{"formula": "rhombohedral Se2Sn", "sg": "#166", "case": "at 3 GPa", "xc": "rVV10", "lowest q = 0 optical phonon frequency ν_opt (minus sign if imaginary) [1/cm]": 99.23}
{"formula": "cubic GaHfRhRu", "sg": "#216", "case": "+4.5% biaxial strain in the (001) plane, other dimensions held", "xc": "r²SCAN", "lowest q = 0 optical phonon frequency ν_opt (minus sign if imaginary) [1/cm]": 135.9}
{"formula": "cubic CrMo2W", "sg": "#216", "case": "-2.25% biaxial strain in the (001) plane", "xc": "r²SCAN", "lowest q = 0 optical phonon frequency ν_opt (minus sign if imaginary) [1/cm]": 182.1}
{"formula": "tetragonal NiTi2", "sg": "#140", "xc": "r²SCAN", "lowest q = 0 optical phonon frequency ν_opt (minus sign if imaginary) [1/cm]": 131.3}